Simulation summary

HSE06-D3(BJ) on r2SCAN+rVV10 geometries run on one HF molecule on free-standing monolayer h-BN with a divacancy (remark: r2SCAN+rVV10 missed its lab check on the few such cases measured; bonds of the sheet break open; one such state, which may not be the lowest) finished: energy relative to the free gas (dissociated and chemisorbed) = -5.75 eV
r²SCAN run on amorphous form of InGaZnO4, Ga atom (bonded to 5 O; 3.38 Å from the defect) at interstitial H (charge +1; as a hydroxyl; nearest metals Ga at 2.5 Å, Zn at 2.6 Å, Zn at 2.7 Å, In at 2.7 Å and Zn at 3.1 Å) (remark: not checked against measurements; a learned potential made the glass; without the cell's charged background, about 0.2 eV higher per unit of positive charge; with the core hole its sign may differ) finished: initial-state gallium 1s core-electron binding energy minus its mean value in the film without defects = 0.02 eV, change in the atom's initial-state Ga 1s binding energy on introducing the defect = 0.14 eV
r2SCAN ΔSCF on r2SCAN+rVV10 geometries run on bare Ge(100) slab with p(2×2) dimer buckling, C atom (bonded to 3 H and C; one of 2 alike) of intact adsorbed iPrOH, adsorption density 0.78 nm⁻² finished: C 1s XPS binding energy referred to the vacuum level of the surface before adsorption and calibrated to a single measured peak = 289.82 eV
BEEF-vdW on rescaled rev-vdW-DF2 geometries run on Hf_Co defect at a site 1.9 Å under the (0001) surface of ferromagnetically ordered Co (remark: the same calculation in rev-vdW-DF2 missed its lab check on pure metals) finished: substitution energy ΔE_sub (Hf source: solid Hf, Co sink: bulk ferromagnetic Co) = -0.02 eV, seg. energy (ref. like site at depth 4.0 Å, negative favors this site) = -0.09 eV
r²SCAN run on tetragonal LaSi2 (I4_1/amd), V_La-V_Si divacancy (remark: not checked against measurements) finished: binding energy (Si vacancy and La vacancy, energy released on pairing) = 0.00 eV
a collision-limit estimate on ωB97M-V//PBE0-D3(BJ) with Lindemann falloff run on gas-phase reaction MoOF4 → MoOF3 + F (remark: not checked against measurements) finished: log10 of the upper limit to the rate constant in s⁻¹ at 300 °C in 100 Pa of N2 = -19.4
r²SCAN run on P in hcp Ru at the symmetric tilt grain boundary with boundary plane (11-24) and rotation axis [1-100], most stable solute configuration, Γ = 1/0.65 atoms/nm² finished: d_min(P-Ru) at the P solute = 2.23 Å, Bader charge on the P solute atom = -0.21 e, V_Vor(P solute) = 11.1 Å³
r2SCAN+rVV10 run on Li-B co-doped wurtzite ZnO with 16.7% Li and 16.7% B on the cation sites, fully relaxed Zn32Li8B8O48 supercell, one special quasi-random structure (remark: not checked against measurements) finished: a-axis lattice constant = 3.132 Å, cell length c = 5.000 Å
rev-vdW-DF2 run on reaction Si2H6* + Br* → SiH3SiH2* + HBr* on Si-terminated C54-TiSi2(111) precovered with 8.8 Br per nm², surface cell area 1.36 nm² (remark: the layer has a lower arrangement that the search missed; the barrier may be too high, as the path starts above the reactants' lowest state; the surface itself rearranges; the layer rearranges into a lower form than its reference; the search may have missed a lower arrangement of the layer; may include a further rebuilding of the surface; the layer is metastable) finished: dTS(Si-H), breaking bond = 2.02 Å, H-Br bond length in the transition state (forming bond) = 1.61 Å, magnitude of the TS imaginary frequency with the slab atoms held fixed = 204 1/cm, net atomic Bader charges summed over the adsorbate in the transition state = -0.14 e, zero-point energy contribution to the forward activation barrier = -0.09 eV
r²SCAN run on cubic GaAs (F-43m), 1/2[110](001) slip, glide plane in the 1.42 Å interlayer gap (remark: not checked against measurements) finished: unstable stacking fault energy γ_usf with relaxation only normal to the slip plane = 2273 mJ/m², normalized displacement at the GSFE curve maximum, with atoms relaxed only normal to the fault plane = 0.5, ideal shear strength (atoms relaxed only normal to the slip plane) = 20.31 GPa
PBEsol run on polar orthorhombic (Pca21) HfO2 with Sr on 3.12% of the cation sites and compensating vacancies on 1.56% of the O sites, (111) film at +2% biaxial strain, one quasi-random Hf31SrO63 cell, single domain, axis 1 the long one and 3 along the polarization as counted from fluorite (remark: not checked against measurements) finished: second-order elastic constant C11 = 295 GPa, second-order elastic constant C22 = 358 GPa, second-order elastic constant C33 = 359 GPa, second-order elastic constant C23 = 111 GPa, second-order elastic constant C13 = 84 GPa, second-order elastic constant C12 = 109 GPa
HSE06 on r2SCAN geometries run on In-Zn-O in the amorphous phase (In:Zn at. ratio 2:1), In atom (bonded to 6 O; to 5 O without the defect; 2.68 Å from the defect) at interstitial H (charge -1; as a hydroxyl; nearest metals In at 2.6 Å, Zn at 2.7 Å, In at 2.7 Å, In at 2.7 Å and Zn at 2.8 Å) (remark: such values missed their lab check, which had only other elements; a learned potential made the glass; it may ionize in a larger cell; metals trap two of the electrons, and in HSE06 such forms are almost never as stable as charge +1) finished: indium-115 quadrupolar coupling C_Q = 165 MHz
r2SCAN+rVV10 run on substrate-free Hf0.5Zr0.5O2 film 5 cation layers thick, cut parallel to the (101) plane of the tetragonal P42/nmc crystal, planes indexed in a 3.6 × 3.6 × 5.2 Å lattice, alternating hafnium and zirconium planes, oxygen adatoms bound as peroxide at 1 per 45 Å² on each face (remark: not checked against measurements) finished: average Bader charge on the cations of cation plane 1, counting inwards from the surface (mean of the two sides) = 2.67 e, average Bader charge on the cations of cation plane 2, counting inwards from the surface (mean of the two sides) = 2.69 e, average Bader charge on the cations of cation plane 3, counting inwards from the surface (mean of the two sides) = 2.69 e
r2SCAN molecular dynamics run on bare Si(100), with buckled dimers (p(2×2)), one impact of a neutral 25 eV Ar atom, incident along the normal, aimed at a point 0.1 Å from the middle of the widest gap between the top atoms, on a line that passes 2.00 Å from Si 1.4 Å below the top and 0.10 Å from Si 2.7 Å below the top, slab at 0 K (remark: not checked against measurements; the slab is thin for this impact; one trajectory, not a mean) finished: kinetic energy of the reflected argon atom = 0.78 eV, fraction of incident energy retained by the reflected Ar = 3.1 %, polar exit angle θf of scattered Ar, measured from the normal = 4 °, angle through which the reflected Ar projectile is deflected from its original direction = 176 °
r2SCAN+rVV10 run on wurtzite GaN with In on 8.33% of the cation sites, (0001) film at +3% biaxial strain, one quasi-random Ga44In4N48 cell finished: mean Bader charge on Ga atoms = 1.65 e, mean Bader charge on In atoms = 1.57 e, mean Bader charge on N atoms = -1.64 e
RPBE run on fcc Ir(001) junction with an O areal density of 3.4 × 10¹⁸ m⁻² between the two Ir leads, layers listed bottom to top, close-packed directions aligned (remark: the same calculation in r2SCAN missed its lab check; an idealized interface; the parted faces rebuild) finished: W_sep at the weakest cut = 3.73 J/m2
HISS + transition-state theory with a kT/h prefactor run on a regular O atom near the interface of amorphous SiO2 on amorphous InGaZnO4 (model 2), 4.2 Å into the amorphous InGaZnO4 from interface 1, total charge +1, reaction: O-H → H on another O, sought towards the channel's middle (remark: one path at one site in one model; an end point may not be fully relaxed; more than one step, with one saddle converged; not checked against measurements) finished: log10(k_forward [s⁻¹]), ZPE included, at 125 °C = 9.6, log10(k_forward [s⁻¹]), ZPE included, at 400 °C = 11.2, zero-point-corrected log10 of the reverse reaction rate in s⁻¹ at 125 °C = -0.1, zero-point-corrected log10 of the reverse reaction rate in s⁻¹ at 400 °C = 5.5
ωB97M-V//ωB97X-D3(BJ) run on gas-phase dissociation AsCl2(OtBu)⁻ → AsCl(OtBu)⁻ + Cl (remark: not checked against measurements) finished: dissociation energy D_0 = 3.40 eV
RPBE//rev-vdW-DF2 run on Rh(CH3CH(CH2)CH3)Cl2* → RhCl2* + CH3CH(CH2)CH3* on the Al/Rh-terminated RhAl(110) surface (remark: this method puts whole depositions too far uphill) finished: reaction energy at infinite separation of the adsorbed species = -0.11 eV
B2GP-PLYP-D3(BJ)//ωB97X-D3(BJ) run on gas-phase ion-pair formation e⁻ + Ti(NH2)2(NMe2)2 → Ti(NH2)2(NMe2)⁺ + NMe2⁻ + e⁻ (remark: not checked against measurements) finished: thermodynamic energy threshold E_thr at 0 K = 8.84 eV
r2SCAN+rVV10 run on bare W(110), reaction HfCp(NMe2)3 → C11H22HfN3* + H* (by C-H scission; HfCp(NMe2)3 = (cyclopentadienyl)tris(dimethylamido)hafnium) at a full inhibitor layer of butanal (bound by butanal → C4H7O* + ½ H2; 4.0 per nm²), less one molecule per cell,, 1.48 nm² cell finished: Bader net atomic charge of the reacting W at the saddle point = 0.26 e, Bader net atomic charge of the reacting C at the saddle point = 0.32 e, Bader net atomic charge of the reacting H at the saddle point = -0.03 e
PBEsol on r2SCAN+rVV10 geometries run on TiO2 in the rutile structure with Al on 2 of the Ti sites and 1 O site left vacant in 8 formula units, lowest-energy config. found, stress = 0, SG Cm, ideal rutile axes, a ≤ b (remark: not checked against measurements; a lower form of the rutile cell exists) finished: avg. O Born effective charge (BEC, aa component) = -2.54 e, mean Born charge of oxygen in the b direction = -2.54 e, average dynamical effective charge of oxygen in the c direction = -3.02 e
ωB97M-V//r2SCAN+rVV10 run on Mg(EtCp)2 adsorbed on α-cristobalite SiO2(101) with 4.9 single silanols per nm², molecular adsorbate, areal density 0.61 nm⁻² (remark: the same calculation in r2SCAN+rVV10 missed its lab check) finished: adsorption energy (negative if bound) = -0.99 eV
r²SCAN run on cubic CoSi (P2_13), substitutional Sb impurity at the Co site (remark: not checked against measurements; may not be converged with the cell's size) finished: E_f − E_f,min for Sb sites, Co-rich limit bounded by zero native defect formation energy = 5.29 eV, E_f − E_f,min for Sb sites, Si-rich limit bounded by zero native defect formation energy = 1.93 eV, formation energy relative to the most stable Sb site, at the midpoint of the chemical potential range = 3.61 eV
r²SCAN run on amorphous In-Ga-Zn-O (In:Ga:Zn = 2:1:1), O atom (bonded to 2 In, 1 Ga and 1 Zn at 1.91 to 2.19 Å), pristine structure from quench run 5 (remark: such values missed their lab check; a learned potential made the glass) finished: ¹⁷O NMR quadrupolar coupling parameter C_Q = 1.90 MHz, electric field gradient asymmetry parameter = 0.12
r2SCAN with semicore states run on amorphous In-Ga-Zn oxide (In:Ga:Zn = 2:1:2), O atom (bonded to 2 In, 1 Ga and 1 Zn at 1.82 to 2.40 Å), defect-free, quenched sample 1 (remark: such values missed their lab check; a learned potential made the glass) finished: ¹⁷O NMR quadrupolar coupling parameter C_Q = 3.35 MHz
r2SCAN ΔSCF on r2SCAN+rVV10 geometries run on gaseous phosphoryl chloride (POCl3), O atom (bonded to P), free molecule finished: O 1s core ionization energy (vacuum-level reference, calibrated using one measured peak) = 537.92 eV, O 1s binding energy shift relative to O bonded to 2 H in gas-phase H2O = -1.98 eV, initial-state O 1s chemical shift referenced to O bonded to 2 H atoms in the free H2O molecule = 0.12 eV, final-state relaxation contribution to the O 1s chemical shift from oxygen bonded to 2 hydrogen atoms in the free H2O molecule = -2.10 eV
RPBE//rev-vdW-DF2 run on adsorbed-state dissociation Ni(CH3CH(CH3)NC(CH3)NC(CH3)CH3)* → Ni* + CH3CH(CH3)NC(CH3)NC(CH3)CH3* on NiAl(110) terminated by both Al and Ni (remark: this method puts whole depositions too far uphill) finished: reaction energy at infinite separation of the adsorbed species = 0.27 eV
RPBE//rev-vdW-DF2 run on CCCC adsorbed on the Rh (111) facet (remark: the same calculation in rev-vdW-DF2 missed its lab check) finished: formation energy referenced to gas-phase CH4 and H2 = 8.18 eV
LAK with a full core hole on r2SCAN geometries run on amorphous In-Ga-Zn-O (In:Ga:Zn = 2:2:1), mean spectrum of 8 random O atoms, pristine, quenched model 1, 1 eV broadening, energies calibrated against the measured ZnO peak (remark: not checked against measurements; a learned potential made the glass) finished: absolute height of the 1st of 2 peaks in the oxygen K-edge absorption spectrum = 0.96 Mb, O K-edge absorption cross section at the 2nd of 2 peaks = 0.86 Mb
transition-state theory with Eckart tunneling on r2SCAN-D4//ωB97X-D3(BJ) run on gas-phase ligand exchange WH2Cp2 + Zn(C2H5)2 → WH(C2H5)Cp2 + ZnH(C2H5) (remark: not checked against measurements; part of the path wasn't followed, so the barrier may be higher) finished: log10 k at 100 °C (high-pressure limit, k in cm³ molecule⁻¹ s⁻¹) = -32.0, log10 k at 200 °C (high-pressure limit, k in cm³ molecule⁻¹ s⁻¹) = -28.7, log10 k at 300 °C (high-pressure limit, k in cm³ molecule⁻¹ s⁻¹) = -26.4, log10 k at 400 °C (high-pressure limit, k in cm³ molecule⁻¹ s⁻¹) = -24.9
RPBE + dilute-defect thermodynamics run on hexagonal NbSi2 (P6_222), Nb-rich by 0.2 at.% (remark: the same calculation in r2SCAN missed its lab check on diffusion in compounds; a lower path may exist) finished: Q_eff (Nb vacancy, ∥ c, 300 °C), formation plus migration = 8.75 eV, apparent c-axis diffusion activation energy at 300 °C, Si antisite–vacancy complex mechanism, formation plus migration = 13.85 eV, Q_eff for c-axis diffusion via divacancies at 300 °C, E_f + Em = 7.59 eV